Computed values

At the DFT-r2SCAN level, the (101) surface of La4Sc (space group I4/mmm) (7.2 Å film) shows an E_vac − EF of 2.78 eV.
According to DFT-r2SCAN, MgNi2In4 (10-11) (space group R-3m, #166) (7.4 Å thick layer) has an E_vac − EF of 4.10 eV.
According to mBEEF, AgCu (110) (space group P4/mmm, #123) (8.2 Å thick layer) has an E_vac − EF of 4.38 eV.
At the OFR2 level, IrPdGe2 (100) (space group Pmn2_1, #31) (7.3 Å thick layer) shows an E_vac − EF of 4.61 eV.
At the DFT-PBEsol level, YNiGa2 (001) (space group Cmcm, #63) (9.9 Å thick layer) shows an E_vac − EF of 4.20 eV.
According to r2SCAN+SOC, SrScSn (100) (space group P4/nmm, #129) (7.2 Å thick layer) has an E_vac − EF of 3.17 eV.
According to SOGGA, Ba4AgIn (101) (space group P4/mmm, #123) (15.9 Å thick layer) has an E_vac − EF of 2.23 eV.
According to r2SCAN+SOC, MgScAu2 (110) (space group Fm-3m, #225) (9.3 Å thick layer) has an E_vac − EF of 3.78 eV.
According to DFT-HSE06, the (001) surface of Ta2RuSi2 (space group C2/m) (7.9 Å film) has an E_vac − EF of 4.23 eV.
At the MGGAC level, Mg2B (11-20) (space group P-3m1, #164) (7.8 Å thick layer) shows an E_vac − EF of 3.87 eV.
According to DFT-r2SCAN, TiPdSi (001) (space group Pnma, #62) (7.4 Å thick layer) has an E_vac − EF of 3.96 eV.
According to optB88-vdW, VW2Si6 (001) (space group C222, #21) (19.3 Å thick layer) has an E_vac − EF of 4.57 eV.
According to DFT-HSE06, Rh2In2Sn (100) (space group P4/mbm, #127) (7.1 Å thick layer) has an E_vac − EF of 4.50 eV.
At the r2SCAN+SOC level, the (110) surface of RhPt5 (space group P4/mmm) (3.9 Å film) shows an E_vac − EF of 5.72 eV.
At the DFT-r2SCAN level, LaZnRhGe2 (100) (space group I-4m2, #119) (6.2 Å thick layer) shows an E_vac − EF of 3.83 eV.
According to DFT-r2SCAN, a thin film exposing the (110) face of Hf2ZnIn (approximately 8 Å thick, with Ga on the outermost In sites) has an E_vac − EF of 3.85 eV.
At the DFT-r2SCAN level, the (11-20) surface of SrCuGe (space group P-6m2) (12.5 Å film) shows an E_vac − EF of 3.51 eV.
According to vdW-DF3-opt1, Sc2Se (100) (space group Pnma, #62) (7.2 Å thick layer) has an E_vac − EF of 3.63 eV.
At the SOGGA level, Y4N3 (100) (space group I4/mmm, #139) (7.3 Å thick layer) shows an E_vac − EF of 2.31 eV.
According to DFT-r2SCAN, Zr2O (11-20) (space group P-3m1, #164) (6.5 Å thick layer) has an E_vac − EF of 2.91 eV.
According to DFT-r2SCAN, half-Heusler HfPtPb (110) (9.1 Å thick layer) has an E_vac − EF of 4.16 eV.
At the DFT-PBEsol level, the (100) surface of LaRu2GeP (space group I4mm) (6.2 Å film) shows an E_vac − EF of 4.06 eV.
According to v2-sregTM, a thin film exposing the (101) face of BaMg (approximately 12 Å thick, with Sr on the outermost Ba sites) has an E_vac − EF of 2.80 eV.
At the DFT-HSE06 level, a (111) film of CmPd3 (about 7 Å thick) (remark: not the ground state) shows an E_vac − EF of 3.91 eV.